Relaxed structures from a DFT study of Al on Ga's site next to Li on Ga's site in GaN (P63mc)

They can include metastable forms and reference structures, such as a clean host or a free molecule. Learned potentials proposed many of the starting structures, and made any amorphous part.

A periodic cell (AlGa76LiN78, charge -2), relaxed in HSE06:
156
Lattice="11.1438 -2.7574 5.1846 -1.592 -8.2721 10.3692 6.3679 -5.5148 -10.3692" pbc="T T T"
N 7.959 -6.435 -8.417
Ga 6.37 -7.354 -7.778
N 6.373 -7.356 -5.829
N 9.556 -7.351 -5.828
N 12.745 -7.353 -5.821
N 4.778 -4.597 -5.833
Ga 6.368 -9.192 -5.165
Ga 9.55 -9.19 -5.183
Ga 4.782 -6.435 -5.185
Ga 7.961 -6.432 -5.186
Ga 11.149 -6.434 -5.186
N 6.365 -9.193 -3.231
N 9.555 -9.187 -3.242
N 12.736 -9.192 -3.231
N 15.919 -9.196 -3.23
N 4.773 -6.433 -3.243
N 7.966 -6.434 -3.244
N 11.147 -6.434 -3.231
N 3.186 -3.676 -3.232
N 6.368 -3.683 -3.227
Ga 11.134 -10.106 -2.583
Ga 14.328 -10.111 -2.592
Ga 9.547 -7.357 -2.589
Ga 12.739 -7.353 -2.594
Ga 15.933 -7.346 -2.608
Ga 4.777 -4.607 -2.583
Ga 7.96 -4.608 -2.583
Ga 4.783 -10.112 -2.532
Ga 7.954 -10.106 -2.545
Ga 6.369 -7.36 -2.546
N 8.037 -10.153 -0.664
N 6.368 -7.269 -0.664
N 6.326 -12.85 -0.624
N 4.69 -10.209 -0.65
N 11.168 -10.107 -0.634
N 14.336 -10.111 -0.642
N 3.185 -7.358 -0.639
N 9.56 -7.35 -0.639
N 12.741 -7.351 -0.638
N 4.76 -4.578 -0.634
N 7.977 -4.581 -0.632
N 11.148 -4.593 -0.635
N 3.175 -1.831 -0.636
Ga 14.33 -11.95 0.004
Al 4.773 -11.921 -0.016
Ga 7.944 -11.91 -0.012
Ga 11.134 -11.946 -0.007
Ga 3.226 -9.218 -0.014
Li 6.362 -9.202 -0.007
Ga 9.52 -9.208 -0.011
Ga 12.742 -9.194 0.002
Ga 4.808 -6.457 -0.011
Ga 7.93 -6.459 -0.01
Ga 11.138 -6.439 -0.001
Ga 14.333 -6.434 -0.003
Ga 3.18 -3.672 0
Ga 6.37 -3.689 -0.007
Ga 1.585 -0.898 -0.004
N 4.771 -11.957 1.901
N 14.328 -11.948 1.946
N 9.557 -14.711 1.956
N 7.962 -11.956 1.955
N 11.145 -11.951 1.952
N 3.177 -9.192 1.955
N 6.368 -9.192 2.043
N 9.559 -9.192 1.957
N 12.74 -9.191 1.956
N 1.592 -6.434 1.953
N 4.773 -6.428 1.956
N 7.964 -6.429 1.957
N 11.146 -6.433 1.956
N 3.181 -3.674 1.955
N 6.369 -3.676 1.953
N 9.555 -3.67 1.96
Ga 6.36 -12.854 2.572
Ga 9.546 -12.863 2.586
Ga 12.743 -12.862 2.599
Ga 4.806 -10.101 2.553
Ga 7.93 -10.094 2.565
Ga 11.14 -10.109 2.587
Ga 14.337 -10.116 2.596
Ga 3.193 -7.359 2.583
Ga 6.367 -7.389 2.567
Ga 9.544 -7.359 2.583
Ga 12.738 -7.355 2.591
Ga 1.592 -4.598 2.592
Ga 4.777 -4.603 2.586
Ga 7.962 -4.602 2.587
Ga 11.144 -4.595 2.592
Ga 3.184 -1.835 2.589
Ga 6.374 -1.84 2.592
N 6.362 -12.867 4.536
N 9.547 -12.871 4.545
N 12.714 -12.864 4.548
N 1.589 -10.109 4.546
N 4.762 -10.123 4.549
N 11.146 -10.11 4.547
N 3.184 -7.352 4.545
N 9.551 -7.353 4.546
N 12.734 -7.355 4.546
N 1.591 -4.595 4.542
N 4.775 -4.591 4.544
N 7.962 -4.594 4.547
N 11.145 -4.601 4.547
N 14.36 -15.628 4.567
N 7.972 -10.119 4.556
N 6.366 -7.338 4.558
Ga 6.365 -9.193 5.146
Ga 12.756 -14.7 5.177
Ga 11.141 -11.95 5.181
Ga 4.774 -11.948 5.184
Ga 7.955 -11.948 5.179
Ga 3.188 -9.194 5.18
Ga 9.55 -9.195 5.179
Ga 12.748 -9.202 5.18
Ga 1.593 -6.433 5.189
Ga 4.777 -6.433 5.184
Ga 7.955 -6.435 5.18
Ga 11.143 -6.438 5.18
Ga 6.369 -3.677 5.183
Ga 9.555 -3.673 5.183
N 12.736 -14.707 7.137
N 7.958 -11.953 7.138
N 11.139 -11.949 7.14
N 3.183 -9.191 7.14
N 6.365 -9.193 7.126
N 9.553 -9.19 7.138
N 1.586 -6.439 7.131
N 4.77 -6.431 7.143
N 7.96 -6.434 7.139
N 11.144 -6.436 7.135
Ga 9.55 -12.868 7.778
Ga 12.742 -12.864 7.771
Ga 1.593 -10.109 7.778
Ga 4.778 -10.113 7.772
Ga 7.956 -10.111 7.767
Ga 11.146 -10.11 7.773
Ga 6.363 -7.356 7.77
Ga 9.552 -7.352 7.776
Ga -0.005 -7.342 7.789
Ga 3.173 -7.348 7.786
N 4.781 -10.115 9.731
N 7.965 -10.104 9.724
N 11.146 -10.11 9.725
N 3.184 -7.373 9.736
N 6.368 -7.355 9.728
N 9.555 -7.35 9.724
Ga 7.962 -11.942 10.372
Ga 11.146 -11.945 10.372
Ga 3.186 -9.195 10.367
Ga 6.371 -9.192 10.37
Ga 9.555 -9.186 10.369
N 11.144 -11.947 12.327
N 6.375 -9.192 12.327
N 9.555 -9.194 12.307
Ga 7.976 -10.101 12.978
